DFT results

Formula  Symmetry  System  Theory  Remark  Energy relative to the P42/mmc phase [meV/atom]
B1 ZnO  -  started as C2/c  AM05  -  -201.8
PdO  Fm-3m  -  PBEsol  doubtful: a missing or small moment may come from starting with too little spin, or none  474.8